First-principles data

At the r2SCAN+rVV10 level, Fr3BiBr6 in P42/m shows a static dielectric constant κ of 8.2.